Calculated properties

Formula & Space group & System & Functional & Remark & Result \\
\hline
BiAg$_5$O$_5$ & No. 12 & +1.6% (001) biaxial strain & MACE-MPA-0 (machine-learned potential) & - & average volume per atom 15 Å³/atom \\
GaPd$_5$Zr & No. 123 & uniaxial [001] strain of +2%, laterally clamped & r2SCAN meta-GGA & - & calculated band gap E$_g$ 0.0 eV \\
Ir$_6$FeHf & No. 225 & - & SevenNet-0 (machine-learned potential) & not the ground state; without LO-TO splitting & highest-frequency Γ mode without LO–TO splitting 186 1/cm \\
WRuCu & I4mm & +2% biaxial strain in the (110) plane & AM05 & - & calculated band gap E$_g$ 0.0 eV \\
Cd6Zn & R-3 & - & HSE12s & - & average volume per atom 22 Å³/atom \\
Pt$_4$GeS$_4$Se & No. 160 & - & GGA-PBEsol & - & enthalpy of formation -0.1 eV per atom \\
HgLi$_2$Br$_4$ & No. 82 & - & PBEsol+D3(BJ) & doubtful: it includes the strain energy of another functional's geometry & energy relative to the ordered I$\bar{4}$2m structure -2.201 meV/atom \\
Cu$_3$ScO$_6$ & No. 65 & -0.5% [010] uniaxial strain & r2SCAN meta-GGA & - & maximum first-shell Cu–neighbour separation r$_{max}$ 2.004 Å; mean strain normal to the load axis 0.153 % \\
RuCs$_2$I$_6$ & No. 225 & - & GGA-PBEsol & - & average volume per atom 39 Å³/atom \\
Ga$_5$InP$_2$As$_4$ & No. 6 & -1.2% (001) biaxial strain & HSE06 hybrid DFT & - & calculated band gap E$_g$ 1.4 eV \\
Mn$_2$CSb & No. 194 & - & r2SCAN meta-GGA & - & average volume per atom 14 Å³/atom \\
CoScF$_6$ & No. 148 & using the TlCoF$_6$ cell parameters & HSE06 hybrid DFT & - & highest spin moment of any atom 3.346 Bohr magnetons \\